First-principles data

Crystal & Symmetry & Method & Remark & ΔE$_{mix}$ vs. Cm In$_3$AlN$_2$P$_2$ and Cm Ga$_3$AlN$_2$P$_2$ [meV per atom] \\
\hline
InGa$_2$AlN$_2$P$_2$ & #1 & DFT (LDA) & doubtful: it includes the strain energy of another functional's geometry & 39.63 \\